DFT results

crystal & case & theory & remark & result \\
\hline
SiH$_4$ on Si-terminated tetragonal MoSi$_2$(112) in the presence of preadsorbed bromine (6.5 × 10¹⁴ atoms/cm²) & simulation cell of 1.24 nm² in the surface plane & rev-vdW-DF2 & the surface itself rearranges; the layer has a lower arrangement that the search missed & net Bader charge on the adsorbate -0.01 e; work function change on adsorption 0.00 eV; highest harmonic wavenumber of the adsorbate 2187 cm-1 \\
hafnon (hafnium silicate) & pair made of a Si-on-Hf antisite and a Si-on-Hf antisite (SiHf–SiHf), charge +1, spin 1/2, about C1 symmetry, nucleus: O with 1 Si at 1.63 Å and 2 Hf at 2.12 to 2.28 Å, 2.8 Å from the atom with the most spin & r²SCAN on HSE06 geometries & - & quadrupole coupling eQVzz/h of ¹⁷O 2.60 MHz; net spin on the atom (in its Voronoi cell) 0.029 electrons \\